First-principles data

Within VASP (PBE), 1 µm of Al3InP4, doped to 3e16 cm⁻³ is found to have a V_(BR) of 53.8 V, an electron ionization threshold E_th of 2.89 eV and an electron drift velocity at the onset of breakdown of 0.682 10⁷ cm/s.
Within PBE bands corrected to HSE06 with PBE electron-phonon scattering, in energy-diffusion and device equations, a 4H-Al₃GaN₄ drift region 3.2 µm thick with a doping level of 2 × 10¹⁵ cm⁻³ is found to have a V_(BR) of 1510 V and a critical field E_c of 4.78 MV/cm.
0.64 µm of Ga4As3P, doped to 1e15 cm⁻³ was studied in diode avalanche simulation with ionisation coefficients from HSE06-matched PBE bands and PBE phonons, where its V_(BR) equals 25.5 V.
a 22-µm-thick zinc-blende GaN drift layer with a doping concentration of 2×10¹⁵ cm⁻³ was studied in PBE bands corrected to HSE06 with PBE electron-phonon scattering, in energy-diffusion and device equations, where its V_(BR) equals 2330 V.
0.6 µm of GaAs, doped to 3e16 cm⁻³ was studied in VASP (mBJ), where its V_(BR) equals 20.8 V, its log10 tunnel current at BV equals -17.7 A/cm², its electron drift velocity at the onset of breakdown equals 0.510 10⁷ cm/s and its electric field at α_p = 10⁴ cm⁻¹ equals 0.341 MV/cm.
a doped AlIn₃As₃P layer (d = 0.5 µm, N = 1·10¹⁵ cm⁻³) was studied in diode avalanche simulation with ionisation coefficients from HSE06-matched PBE bands and PBE phonons, where its V_(BR) equals 22.6 V.
Within Quantum ESPRESSO (PBE), a 4H-B₂AsP drift region 20 µm thick with a doping level of 4 × 10¹⁵ cm⁻³ is found to have a V_(BR) of 702 V, a critical field E_c of 1.01 MV/cm and an electric field at α_n = 10⁴ cm⁻¹ of 1.29 MV/cm.
Within VASP (mBJ), a cubic (3C) AlN film 10 microns thick with a dopant density of 1 x 10^16 cm^-3 is found to have a V_(BR) of 3300 V, a critical field E_c of 4.38 MV/cm, a log10 tunnel current at BV of -18.7 A/cm² and an electric field at α_n = 10⁴ cm⁻¹ of 3.99 MV/cm.